Computed values

At the r2SCAN level, ClO$_{2}$SbSr in Cmcm (at 300 K) shows a cubic forces at classical thermal displacements percent of harmonic of 16, a four phonon percent of heat carrying phonons scattering of 9 and a tunnelling percent of conductivity of 4.

According to r²SCAN+U, Sr$_{3}$CoInO$_{6}$ (strontium cobalt indium oxide) in R$\bar{3}$c (at 300 K) has a cubic forces at classical thermal displacements percent of harmonic of 14, a four phonon percent of heat carrying phonons scattering of 4 and a tunnelling percent of conductivity of 6.

According to r²SCAN+rVV10, SeTe$_{3}$W$_{2}$ in Pm (at 300 K) has a cubic forces at classical thermal displacements percent of harmonic of 14, a four phonon percent of heat carrying phonons scattering of 2 and a tunnelling percent of conductivity of 1.

According to r2SCAN, YSc$_{2}$AlS$_{6}$ (yttrium scandium aluminum sulfide) in R3 (at 600 K) has a cubic forces at classical thermal displacements percent of harmonic of 25, a four phonon percent of heat carrying phonons scattering of 8 and a tunnelling percent of conductivity of 24.

According to r²SCAN+rVV10, aluminium monotelluride in P6$_{3}$/mmc (at 600 K) has a cubic forces at classical thermal displacements percent of harmonic of 25, a four phonon percent of heat carrying phonons scattering of 26 and a tunnelling percent of conductivity of 1.

At the r2SCAN level, BaSi(BO3)2 in R-3 (at 300 K) shows a cubic forces at classical thermal displacements percent of harmonic of 12, a four phonon percent of heat carrying phonons scattering of 9 and a tunnelling percent of conductivity of 4.

According to r2SCAN, Ba2CuO3 in Immm (at 300 K) has a cubic forces at classical thermal displacements percent of harmonic of 19, a four phonon percent of heat carrying phonons scattering of 5 and a tunnelling percent of conductivity of 3.

According to r2SCAN, Bi$_{2}$ClO$_{4}$Tb in P4/mmm (at 300 K) has a cubic forces at classical thermal displacements percent of harmonic of 15, a four phonon percent of heat carrying phonons scattering of 9 and a tunnelling percent of conductivity of 3.

At the r2SCAN level, Gd3AlO6 in Cmc21 (at 600 K) shows a cubic forces at classical thermal displacements percent of harmonic of 22, a four phonon percent of heat carrying phonons scattering of 12 and a tunnelling percent of conductivity of 21.

At the r²SCAN+U level, IrNiO$_{6}$Sb in P4$_{2}$nm (at 300 K) shows a cubic forces at classical thermal displacements percent of harmonic of 13, a four phonon percent of heat carrying phonons scattering of 3 and a tunnelling percent of conductivity of 1.

At the r²SCAN+U level, monoclinic titanium(II) oxide in C2/m (at 600 K) shows a cubic forces at classical thermal displacements percent of harmonic of 20, a four phonon percent of heat carrying phonons scattering of 7 and a tunnelling percent of conductivity of 3.

According to r²SCAN+rVV10, CaCd$_{2}$Sb$_{2}$ (calcium cadmium antimonide) in P$\bar{3}$m1 (at 300 K) has a cubic forces at classical thermal displacements percent of harmonic of 25, a four phonon percent of heat carrying phonons scattering of 16 and a tunnelling percent of conductivity of 6.

At the r2SCAN level, BaLa$_{2}$O$_{4}$ (barium lanthanum oxide) in Fd$\bar{3}$m (at 300 K) shows a cubic forces at classical thermal displacements percent of harmonic of 16, a four phonon percent of heat carrying phonons scattering of 4 and a tunnelling percent of conductivity of 6.

At the r2SCAN level, Li$_{16}$N$_{8}$Nb$_{2}$O in R$\bar{3}$ (at 600 K) shows a cubic forces at classical thermal displacements percent of harmonic of 22, a four phonon percent of heat carrying phonons scattering of 11 and a tunnelling percent of conductivity of 42.

At the r2SCAN level, CaMg2AsP in P3m1 (at 300 K) shows a cubic forces at classical thermal displacements percent of harmonic of 18, a four phonon percent of heat carrying phonons scattering of 6 and a tunnelling percent of conductivity of 1.

At the r2SCAN level, olivine-type calcium thiosilicate (at 600 K) shows a cubic forces at classical thermal displacements percent of harmonic of 25, a four phonon percent of heat carrying phonons scattering of 14 and a tunnelling percent of conductivity of 20.

According to r2SCAN, X1-neodymium oxyorthosilicate (at 600 K) has a cubic forces at classical thermal displacements percent of harmonic of 19, a four phonon percent of heat carrying phonons scattering of 11 and a tunnelling percent of conductivity of 33.

According to r²SCAN+U, LuV$_{2}$O$_{6}$ (lutetium vanadium oxide) in P$\bar{1}$ (at 600 K) has a cubic forces at classical thermal displacements percent of harmonic of 21, a four phonon percent of heat carrying phonons scattering of 12 and a tunnelling percent of conductivity of 27.

According to r2SCAN, BaSr$_{2}$TiO$_{5}$ (barium strontium titanium oxide) in Immm (at 300 K) has a cubic forces at classical thermal displacements percent of harmonic of 13, a four phonon percent of heat carrying phonons scattering of 11 and a tunnelling percent of conductivity of 10.

According to r2SCAN, stannite Cu2HgSnSe4 in I-42m (at 300 K) has a cubic forces at classical thermal displacements percent of harmonic of 24, a four phonon percent of heat carrying phonons scattering of 29 and a tunnelling percent of conductivity of 5.

According to r2SCAN, Cd$_{2}$GeP$_{4}$ in Pnma (at 300 K) has a cubic forces at classical thermal displacements percent of harmonic of 17, a four phonon percent of heat carrying phonons scattering of 9 and a tunnelling percent of conductivity of 3.

According to r2SCAN, mohite (dicopper tin trisulfide) (at 300 K) has a cubic forces at classical thermal displacements percent of harmonic of 24, a four phonon percent of heat carrying phonons scattering of 17 and a tunnelling percent of conductivity of 3.

At the r2SCAN level, SrAl2Si2O8 in P-3c1 (at 600 K) shows a cubic forces at classical thermal displacements percent of harmonic of 19, a four phonon percent of heat carrying phonons scattering of 13 and a tunnelling percent of conductivity of 15.

At the r²SCAN+rVV10 level, S$_{2}$SeSr$_{6}$Te$_{3}$ in C2/m (at 600 K) shows a cubic forces at classical thermal displacements percent of harmonic of 26, a four phonon percent of heat carrying phonons scattering of 13 and a tunnelling percent of conductivity of 12.